[hybrid DFT (HSE06)] monoclinic HfO2, Hg_{Hf}, charge -3, spin 1/2, about C1 symmetry, nucleus: Hf with 7 O at 2.06 to 2.21 Å, 3.89 Å from the atom with the most spin (remark: this charge is never the stable one; the isotropic part lacks core polarization): ¹⁷⁷Hf A-tensor eigenvalue of smallest magnitude = 5.72 MHz, ¹⁷⁷Hf A-tensor eigenvalue of intermediate magnitude = 6.13 MHz, hafnium-177 hyperfine interaction tensor eigenvalue farthest from zero = 7.94 MHz